Calculated properties

With TM, we obtain for the (100) surface of Mg5In [Amm2] (9.7 Å film) (remark: doubtful: it includes the strain energy of another functional's geometry) a surface energy of 0.91 J/m^2.